Compound; Space group; Method; Result
ordered ZnSe0.75Te0.25; P3m1; PET-MAD-S 1.6 (machine-learned potential); "GH 27.76 GPa; VRH Young's modulus 71.55 GPa; C11 94.59 GPa; C12 40.39 GPa; C13 31.18 GPa; C33 114.0 GPa"
Cu2LiPSe4; I-42m; PET-MAD-S 1.6+D3(BJ) (machine-learned potential); "GH 21.76 GPa; VRH Young's modulus 57.71 GPa; C11 75.45 GPa; C12 43.73 GPa; C13 47.76 GPa; C33 68.97 GPa"
Al3Mo8B; P422; MACE-MPA-0 (machine-learned potential); "GH 88.44 GPa; VRH Young's modulus 239.5 GPa; C11 415.5 GPa; C12 220.5 GPa; C13 224.6 GPa; C33 316.3 GPa"
Mg2SrAs2; I4/mmm; GGA-PBEsol; "GH 12.78 GPa; VRH Young's modulus 35.04 GPa; C11 105.8 GPa; C12 13.94 GPa; C13 22.35 GPa"